First-principles data

With DFT (PBEsol), we obtain for a (3 3 5) slab of nickel silicide (NiSi2) (fluorite structure, unreconstructed, terrace ending in a whole Si-Ni-Si layer, vicinal to (111), lowest-energy edge termination in PBEsol at midway chemical potentials, whose least coordinated atom is Si with 5 neighbours, stoichiometric) (remark: not checked against measurements) a surface energy of 1.44 J m⁻².
Calculations on a polar o-phase (Pca21) HfO2 (111) film with 2 layers of metal ions and vacuum on both sides (polar axis [001], coverage of 4 H2O per 45 Å² on each face, with 1 H⁺ per 45 Å² shifted from the positive face to the negative face) with one-shot HSE06 on r2SCAN+rVV10 orbitals and geometries (remark: not checked against measurements) yield a surface energy (mean of both faces, relative to the crystal and free H2O at 0 K) of -0.18 J m⁻², a relative energy (references: bulk monoclinic P21/c and free H2O, 0 K) of -52.5 meV per cation, an E_rel of the parent crystal (reference: bulk monoclinic P21/c) of 71.9 meV per cation and an E_ads(H2O) per cell vs. the bare slab (negative = favourable) of -7.887 eV.
With optB88-vdW//rev-vdW-DF2, we obtain for the (110) surface of CuAl (space group C2/m) (outer planes as cut: Cu/Al/Cu/Al at depths of 0.0/0.2/0.6/1.0 Å, axes: 12.1 × 4.1 × 6.9 Å) (remark: not checked against measurements) a surface energy (at mid-range chemical potentials) of 1.52 J m⁻².
Calculations on a vacuum-separated Hf0.5Zr0.5O2 (001) slab containing 7 cation layers and constructed from the monoclinic structure (space group P21/c) (alternately stacked hafnium and zirconium planes, uncoated) with HSE06 on r2SCAN+rVV10 geometries (remark: not checked against measurements) yield a surface energy (mean of both faces) of 1.54 J m⁻², an energy difference E − E_m (m: bulk monoclinic P21/c phase) of 366.4 meV per cation, an E_rel of the parent crystal (reference: bulk monoclinic P21/c) of 0.1 meV per cation and a size of the vacuum-level shift from one face to the other of 0.11 eV.
With PBEsol on r2SCAN+rVV10 geometries, we obtain for an unsupported (01-12) slab of corundum-type α-Al2O3 (space group R-3c) containing 8 cation layers (indexed in a 4.8 × 4.8 × 13.0 Å basis, double-sided H2O adsorption, 2 per side per 24 Å² cell) (remark: the same calculation in r2SCAN+rVV10 missed its lab check) a surface energy (mean of both faces, relative to the crystal and free H2O at 0 K) of -0.44 J m⁻² and an adsorption energy per H2O relative to the bare film (negative if favorable) of -1.726 eV.
With one-shot HSE06 on r2SCAN+rVV10 orbitals and geometries, we obtain for a vacuum-separated ZrO2 (010) slab containing 6 cation layers and constructed from the monoclinic structure (space group P21/c) (NH3 adsorbed on both faces, 1 per 27 Å² on each) (remark: not checked against measurements) a surface energy (mean of both faces, relative to the crystal and free NH3 at 0 K) of 0.99 J m⁻², a relative energy (references: bulk monoclinic P21/c and free NH3, 0 K) of 275.3 meV per cation and an adsorption energy per NH3 relative to the bare film (negative if favorable) of -0.515 eV.
Calculations on a free-standing (01-11) film of 6 cation layers cut from hexagonal (P-3m1) La2O3 (indexed on a 3.9 × 3.9 × 6.1 Å cell, 2×1 cell, with 3 × (O replaced by NH) on each face per 55 Å² cell) with one-shot HSE06 on r2SCAN+rVV10 orbitals and geometries (remark: not checked against measurements) yield a surface energy (mean of both faces, relative to the crystal and free NH3 and H2O at 0 K) of 1.98 J m⁻², an energy relative to the bulk hexagonal (P-3m1) phase and free NH3 and H2O at 0 K of 563.7 meV per cation and a reaction energy relative to the bare film per O replaced by NH, with NH3 consumed and H2O released (negative if favorable) of 1.488 eV.
Calculations on a (1 1 0) slab of cobalt silicide (CoSi) (space group P2_13, No. 198) (outer planes as cut: CoSi/Si/Si/CoSi at depths of 0.0/0.6/1.0/1.6 Å) with rev-vdW-DF2 (remark: not checked against measurements) yield a surface energy (at mid-range chemical potentials) of 2.50 J m⁻², a surface energy (Si-poor limit) of 2.74 J m⁻² and a surface energy (Si-rich limit) of 2.25 J m⁻².
Calculations on a (2 1 0) slab of Ru-Al compound RuAl (space group Pm-3m, No. 221) (unreconstructed vicinal with (110) terraces, minimum-energy edge termination in PBEsol with chemical potentials halfway between their limits, least coordinated site 8-coordinate Al, 0.5 extra Al per repeat compared with bulk and terraces) with DFT (PBEsol) (remark: not checked against measurements) yield a surface energy (chemical potentials midway between the pure elements' limits) of 2.18 J m⁻².
With one-shot HSE06 on r2SCAN+rVV10 orbitals and geometries, we obtain for an isolated GeO2(110) slab of 3 cation planes built from the α-PbO2-like Pbcn phase (orientation given in the axes of a 4.3 × 5.3 × 4.8 Å cell, both faces clean) (remark: not checked against measurements) a surface energy (mean of both faces) of 1.28 J m⁻², a total energy minus that of the bulk rutile (P42/mnm) phase of 549.0 meV per cation and a bulk energy difference ΔE (parent crystal minus P42/mnm rutile) of 115 meV per cation.
Calculations on a self-supporting (112)-cut sheet of tetragonal anatase (I41/amd) TiO2 made up of 6 layers of cations (per face and per 29 Å² cell: 1 O exchanged, each for 2 Cl) with one-shot HSE06 on r2SCAN+rVV10 orbitals and geometries (remark: not checked against measurements) yield a surface energy (mean of both faces, relative to the crystal and free HCl and H2O at 0 K) of 0.53 J m⁻², a reaction energy ΔE_r of the pristine film with HCl, releasing H2O, per O replaced by 2 Cl (negative if favourable) of -0.590 eV and an ionisation energy change ΔIE from the bare film (bulk band-edge reference, two-face average) of 0.64 eV.
Calculations on a (1 0 2) slab of nickel silicide (Ni2Si) (space group Pnma, No. 62) (outer planes as cut: Ni2/Ni2/Ni/Ni at depths of 0.0/0.3/0.8/1.2 Å, axes: 5.0 × 3.7 × 7.0 Å) with RPBE//rev-vdW-DF2 (remark: not checked against measurements) yield a surface energy (at mid-range chemical potentials) of 2.02 J m⁻².
With r2SCAN+rVV10, we obtain for an isolated slab of 10 cation layers cleaved from bulk rutile SnO2 (P42/mnm) along the (001) plane (clean surface) (remark: not checked against measurements) a surface energy (mean of both faces) of 2.35 J m⁻², a total energy minus that of the bulk rutile (P42/mnm) phase of 660.1 meV per cation and a size of the vacuum-level shift from one face to the other of 0.00 eV.